| compound | space group | theory | bulk modulus [GPa] |
|---|---|---|---|
| Tl3AsSe3 | R3m | PBE+D3 | 23 |